Simulation summary

MoO2I2/CH3OH process for Mo, MoO2I2(g) + 3 CH3OH(g) → Mo(s) + 3 HCHO(g) + 2 H2O(g) + 2 HI(g); rev-vdW-DF2 (remark: this method missed its lab check, putting depositions too far uphill); ΔE_elec of reaction 4.07 eV; Δ_rG at 200 °C, p_i = 1 bar for every gas 1.65 eV; Δ_rG at 300 °C, p_i = 1 bar for every gas 1.26 eV; Δ_rG at 400 °C, p_i = 1 bar for every gas 0.86 eV
reaction Ru(C2H5)Cp(CO)2(g) + 16 N2O(g) → Ru(s) + 9 CO2(g) + 5 H2(g) + 16 N2(g); optB88-vdW//rev-vdW-DF2 (remark: this method missed its lab check, putting depositions too far uphill); ΔE_elec of reaction -38.06 eV; Δ_rG at 200 °C, p_i = 1 bar for every gas -48.10 eV; Δ_rG at 300 °C, p_i = 1 bar for every gas -49.86 eV; Δ_rG at 400 °C, p_i = 1 bar for every gas -51.67 eV